Computed values

compound	symmetry	system	functional	remark	theoretical band gap [eV]	experiment
Ga2ScZn2(1 0 0) surface	I4/mmm	3.9-Å-thick slab	r²SCAN	-	0.00	-
BaMgAsF	-	(100) film, about 11 Å thick (on the ordered crystal's own axes), with Bi for the outermost As	r²SCAN	-	0.61	-
N4Nb2TaTi(1 1 0) surface	P4mm	6.5-Å-thick slab	HSE	-	0.00	-
PdPt5S6Te6	Cm	-	LDA	-	0.00	-
BaSSe	Cmcm	-	rVV10	-	0.75	-
GeLaRh(0 1 0) surface	C2/m	8.8-Å-thick slab	HSE	-	0.00	-
HfO6PbSr2(0 1 0) surface	P21/c	5.9-Å-thick slab	HISS	-	4.06	-
LaAlO	P4/nmm	-	GGA-PBEsol	-	0.00	-
CuSi4Ti4(0 1 0) surface	C2/m	5.4-Å-thick slab	r²SCAN	-	0.00	-
Heusler AlNi2Ta	-	-	HSE	-	0.00	band gap 0 eV (Heusler, a metal, no gap)
AgHS(1 1 0) surface	Ama2	8.6-Å-thick slab	HSE	-	2.78	-
SrNbIr	P4/nmm	(100) surface, 4.5 Å film	r2SCAN+D3(BJ)	-	0.00	-
Sc4Co3RuC8	I-42m	-	HISS	-	0.00	-
Fe5TaTi4(1 1 0) surface	P4/mmm	4.2-Å-thick slab	r²SCAN	doubtful	0.00	-
Nb2Ta6Ti(10-10) surface	P-3m1	8.0-Å-thick slab	HSEsol	-	0.00	-
Nb8Ir	Fmmm	(010) surface, 9.7 Å film	r²SCAN	-	0.00	-